{"formula": "MnGe2Se4", "sg": "C2/m, #12", "xc": "r²SCAN+U+rVV10", "volume [Å³ per atom]": 25}
{"formula": "TiRh2Sn2", "sg": "P-3m1, #164", "xc": "r2SCAN", "bulk modulus [GPa]": 151}
{"formula": "Sc3O4Br", "sg": "Cmcm, #63", "xc": "r2SCAN", "density [g/cm³]": 4.11, "energy above competing phases [meV/atom]": 28, "cohesive energy [eV/atom]": 6.63}
{"formula": "Ba2SiTe4", "sg": "P2_1/m, #11", "xc": "r2SCAN", "formation energy [eV per atom]": -1.3}
{"formula": "Na2GeTeO6", "sg": "R3, #146", "xc": "HSE06", "magnetic moment [μB per atom]": 0.0}
{"formula": "Pd5Sn2", "sg": "Pnma, #62", "case": "(101) face", "xc": "r2SCAN", "work function [eV]": 4.4}
{"formula": "Ta4W2Mo3", "sg": "I4/mmm, #139", "case": "(110) face", "xc": "r2SCAN", "remark": "on (110), O next to Mo and Ta, H to Mo, Ta and W", "energy of H2O's fragments side by side in r2SCAN [eV]": -2.84}
{"formula": "Sr11LaFe6Mo6O36", "sg": "P1, #1", "xc": "r²SCAN+U", "density [g/cm³]": 5.78, "energy above competing phases [meV/atom]": 5}
{"formula": "Ru5Ir4", "sg": "I4/mmm", "case": "(301) surface", "xc": "r2SCAN", "surface energy [J/m²]": 2.6}
{"formula": "K4SeCl2", "sg": "I41/amd", "xc": "r²SCAN+rVV10", "formation energy [eV per atom]": -1.8}
{"formula": "ordered Ta0.625Nb0.375", "sg": "P4/mmm, #123", "case": "(103) face", "xc": "r2SCAN", "surface energy [J/m²]": 2.5}
{"formula": "GaAlAsP", "sg": "R3m", "case": "interstitial H", "xc": "r²SCAN, against HSE06's band edges", "defect's donor level, below the conduction-band bottom [eV]": 1.00, "defect's deepest level, from the nearer band edge [eV]": 1.00, "defect's acceptor level, above the valence-band top [eV]": 1.10, "formation energy of interstitial H⁺ at the valence-band top [eV]": 0.96}